When carlfriesite (CaTe3O8) is calculated with HSE06 hybrid DFT, the net magnetization is 0.0 μB/atom.
We ran r2SCAN meta-GGA on tetragonal LuIn2Sn (space group P4/mmm, No. 123) and found that its volume per atom is 24 Å³/atom.
We ran r2SCAN meta-GGA on Y2IrGe (space group P21/m) and found that its volume per atom is 22 Å³/atom.
We ran HSE06 hybrid DFT on orthorhombic lithium titanyl arsenate (space group Pnma, No. 62) (remark: without LO-TO splitting) and found that its highest optical phonon frequency at Γ is 1004 cm-1.
When monoclinic InAlSeS2 (space group Cc, No. 9) is calculated with r2SCAN meta-GGA, the volume per atom is 26 Å³/atom.
We ran r2SCAN meta-GGA on monoclinic Cs6Au3Hg (space group P21/m, No. 11) and found that its hyperbolic bandwidth is 0.00 eV, its CIELAB chroma is 12.4, its perceptual lightness L* is 41, its a* (redness/greenness) is 11, its CIELAB yellow-blue coordinate b* is 5 and its smallest eigenvalue of the plasma frequency tensor is 0.70 eV.
When tetragonal Y4AsS3 (space group I4/mmm, No. 139) is calculated with r2SCAN meta-GGA, the net magnetization is 0.0 μB/atom.
We ran HSE06 hybrid DFT on monoclinic MgCd2Te3 (space group Cc, No. 9) and found that its computed smallest direct gap is 2.08 eV and its computed energy gap including spin-orbit interaction is 1.79 eV.
When HoRuSi2 (space group P21/m) is calculated with anisotropic Eliashberg theory in r2SCAN, the r2SCAN superconducting critical temperature from the anisotropic Eliashberg equations with any spin–orbit coupling (SOC) correction applied is 0.8 K.
When TlInS2 (space group C2/c) (no spin) is calculated with r2SCAN+rVV10, the E_f is -0.7 eV per atom.
When Sb3S4Cl (space group C2/m) is calculated with HSE06 hybrid DFT, the computed band-gap energy is 1.9 eV.
When the monoclinic ScNb3O9 (10-1) surface (space group P21/m, No. 11) is calculated with r2SCAN meta-GGA, the E_surf is 0.5 J/m^2.